Simulation summary

WMoN₂ in No. 156 / LDA / N(E) within ~0.4 eV of EF 0.699 states/eV per atom